First-principles data

Within rev-vdW-DF2, the reaction Ta((CH3)3CN)(N(CH3)2)3(g) + 2 SiH3CH3(g) → TaSi2(s) + CH3C(CH2)CH3(g) + 1/3 CH3CHCH2(g) + 3 CH3NCH2(g) + HCN(g) + 13/2 H2(g) (remark: this method missed its lab check, putting depositions too far uphill) is found to have an electronic reaction energy of 6.73 eV, a reaction free energy with each gas at 1 bar (200 °C) of 0.01 eV, a reaction free energy with each gas at 1 bar (300 °C) of -1.15 eV and a reaction free energy with each gas at 1 bar (400 °C) of -2.33 eV.

A substitutional yttrium impurity at the hafnium site (Y_Hf) in monoclinic HfO2 (#14) (total magnetic moment 2 μB for q = +1 and 1 μB for q = 0) was studied in HSE06 (remark: the same atoms are lower as another defect; the host also self-traps holes; such energies were too low in their lab check), where its vertical photoionization energy (hole release from charge +1) equals 1.52 eV.

The reaction PH3(g) → PH2* + H* (dissociative adsorption; PH2 goes to the Si atom and H to the C atom) at an atom of a step's edge and a top atom bonded to it (bare C and bare Si) on 4H-SiC(0001) with bilayer-height steps and H termination away from the reaction site (2.62 nm² slab cell) was studied in r²SCAN+rVV10, where its P-Si distance at the transition state (a bond that the reaction forms) equals 2.31 Å, its H-C distance at the transition state (a bond that the reaction forms) equals 1.81 Å, its P-H distance at the transition state (a bond that the reaction breaks) equals 1.57 Å and its lower bound on the transition state's imaginary frequency equals 1050 cm-1.

orthorhombic Al1 Mg1 Si1 (#62) (r2SCAN-relaxed structure, b < a < c) was studied in HSE06 + Boltzmann transport with a constant mean free path (remark: not checked against measurements), where its transverse orbital magnetoresistance Δρ/ρ (averaged over three axes, with field times mean free path at 100 T nm) equals 2.8 %, its transverse orbital magnetoresistance Δρ/ρ (averaged over three axes, with field times mean free path at 1000 T nm) equals 58 %, its longitudinal orbital magnetoresistance Δρ/ρ (averaged over three axes, with field times mean free path at 100 T nm) equals 1.5 % and its longitudinal orbital magnetoresistance Δρ/ρ (averaged over three axes, with field times mean free path at 1000 T nm) equals 28 %.

A nitrogen self-interstitial (N_i) in β-Si3N4 (#176) (charge -2, spin 1/2, about C1 symmetry, nucleus: N with 3 Si at 1.76 to 1.83 Å, part of the defect and with the most spin) was studied in HSE06 (remark: this charge is never the stable one), where its isotropic ¹⁴N hyperfine coupling a equals 18.0 MHz, its axial ¹⁴N hyperfine coupling b (A∥ = a + 2b) equals 29.4 MHz, its quadrupole coupling eQVzz/h of ¹⁴N equals 2.93 MHz, its field-gradient asymmetry η equals 0.25, its net spin on the atom (in its Voronoi cell) equals 0.520 electrons and its net s spin on the atom (in its PAW sphere) equals 0.014 electrons.

Within B3LYP-D4/C-PCM with 12 explicit outer waters, [FeF(H2O)5]⁺(aq) (quintet complex with an octahedral structure) is found to have a mean bond length from Fe to F of 2.030 Å, a mean bond length from Fe to water of 2.181 Å, a number of hydrogen bonds donated to the outer waters of 10 and a number of hydrogen bonds accepted from the outer waters of 6.

Within rev-vdW-DF2, SiBr4 adsorbed on a bare RuAl(110) slab (coverage 1.00 per nm², reacted: split into SiBr (on Ru), 2 × Br (on Al and Ru) and Br (on Ru), 3 Br-Si bonds opened) (remark: the same calculation in r2SCAN+rVV10 missed its lab check; other products may be lower) is found to have a reactive adsorption energy from the gas (negative if exothermic) of -4.83 eV.

ZrO2 + 6.25 at.% Ti (cation basis), orthorhombic Pbca, antipolar (ε_xx = ε_yy = +1% referred to the polar phase's (001) plane, this phase's own lowest-energy orientation, one SQS realization, Zr30Ti2O64) was studied in r²SCAN+rVV10, where its mean Bader charge of Ti equals 2.35 e, its mean Bader charge of Zr equals 2.69 e and its mean Bader charge of O equals -1.33 e.

NH2 adsorbate on a bare α-Al2O3(0001) slab (coverage 0.73 × 10¹⁴ cm⁻², molecular state) was studied in HSE06-D3//r²SCAN+rVV10 (remark: not checked against measurements), where its adsorption energy (negative if bound) equals -1.58 eV.

Within TASK on r²SCAN+rVV10 geometries, a short-circuited Ru(0001)/Hf0.5Zr0.5O2(111)/Ru(0001) capacitor with a polar Pca2_1 film (6 cation planes thick, ordered alloy, hcp Ru strained to fit the film, abrupt single-domain model, polarization counted from cubic fluorite, with 1/2 F added for each outermost cation at its top interface, at the bottom electrode) (remark: the same calculation in r2SCAN+rVV10 missed its lab check; includes any change in the interface's bonding) is found to have a change in the electron barrier on polarization switching (pointing away from the electrode minus toward it) of -0.17 eV.

Within HSE06-D3//r²SCAN+rVV10, Hf(OMe)4 adsorbed on amorphous SiO2 with 4.1 OH per nm² (coverage 0.69 × 10¹⁴ cm⁻², molecular state) (remark: the same calculation in r2SCAN+rVV10 missed its lab check; one small patch, and a learned potential made the glass; counts from the monomer, though the vapour can be largely dimers; the surface is metastable, as it has a lower form) is found to have an adsorption energy (negative if bound) of -1.36 eV.

Within r²SCAN-D4//ωB97X-D3(BJ), the gas-phase dissociative ionization e⁻ + SiMe2(NH2)2 → SiMe2(NH2) + NH2⁺ + 2 e⁻ (remark: not checked against measurements) is found to have a thermochemical threshold energy at 0 K of 15.45 eV.